| crystal | space group | system | functional | remark | result |
|---|---|---|---|---|---|
| monoclinic ordered In0.5Ga1.5NAs | Pm | selenium substituting for arsenic (next to 3 Ga and 1 In), substituted fraction x = 1/8 | BEEF-vdW | doubtful: it includes the strain energy of another functional's geometry | substitutional energy -0.65 eV |
| monoclinic Co5PtNi2 | Cm | - | r²SCAN | - | average nearest-neighbor distance around Co (CN = 12) 2.521 angstrom |
| tetragonal Mn3FeNi2 | P4/mmm | (110) surface, film thickness 6.0 Å | r²SCAN | - | total magnetic moment per atom 2.68 Bohr magnetons per atom |
| majindeite (Mg2Mo3O8) | - | tin substituting for molybdenum, substituted fraction x = 1/6 | r²SCAN | doubtful: this method may have relaxed the cell to another structure than the given one | a 5.953 angstrom; unit cell dimension c 10.05 angstrom; avg. dopant–NN distance (6 neighbors) 2.048 angstrom; relative change in volume per atom 1.344 % |
| H2MgHgO2F2 | Pm | - | SevenNet-0+D3(BJ) (machine-learned potential) | - | Debye temperature from elastic constants 295.3 K |
| W3Ag | Immm | (010) surface, 4.4 Å film | r²SCAN | - | ⟨d_NN⟩ 2.659 angstrom; slab thickness between the outermost nuclei 3.684 angstrom; minimum distance between any two atoms 2.510 angstrom |
| hexagonal scandium monoselenide | P6_3/mmc | (11-20) surface, film thickness 7.5 Å | LDA | - | mean density of states in a window of roughly ±0.4 eV centred on E_F 0.863 states/eV per atom |
| tetragonal MgNbPt2 | P4/mmm | - | r²SCAN | - | mean density of states in a window of roughly ±0.2 eV centred on E_F 0.371 states/eV per atom |
| monoclinic In6NPAs4 | C2 | neutral indium-site vacancy (site 2 of 3), 36-atom cell, μ_i = μ_i(pure element) | PET-OMAD-S (machine-learned potential) | - | E_f 3.13 eV |
| hexagonal Mg3Y3CuSi2 | P-62m | - | PET-OMAD-S (machine-learned potential) | - | C44 67.55 GPa; Poisson's ratio ν_H in the Hill approximation 0.212; longitudinal wave velocity of the polycrystalline aggregate 5.661 km/s; v_t (polycrystal) 3.423 km/s; Debye temperature from elastic constants 410.6 K |
| tetragonal GdAg2 | I4/mmm | - | PBEsol | - | mean density of states in a window of roughly ±0.4 eV centred on E_F 1.125 states/eV per atom; spin polarization near E_F -59.17 %; largest local magnetic moment (spin contribution) 7.017 Bohr magnetons |
| monoclinic Ag2Cu3Al | P2/m | - | HSE06 | - | mean density of states in a window of roughly ±0.2 eV centred on E_F 0.205 states/eV per atom |
| trigonal HfNbSn2S8 | P3m1 | antimony substituting for tin (site 2 of 2), substituted fraction x = 1/6 | rVV10 | - | mean density of states in a window of roughly ±0.4 eV centred on E_F 0.272 states/eV per atom |
| Sc4RhGa3 | - | thin film exposing the (110) face, thickness: approx. 9 Å | PBEsol | - | a 4.648 angstrom; b lattice parameter 13.08 angstrom; ⟨d_NN⟩ 2.786 angstrom; out-of-plane distance between the outermost atoms 7.102 angstrom |
| Al5P2AsSb2 | R3m | - | HSE06 | - | theoretical minimum vertical band gap 1.167 eV |
| tetragonal ordered BaMg0.5Zn1.5Si2 | P-4m2 | lanthanum substituting for barium, substituted fraction x = 1/8 | r²SCAN | - | mean density of states in a window of roughly ±0.4 eV centred on E_F 0.215 states/eV per atom |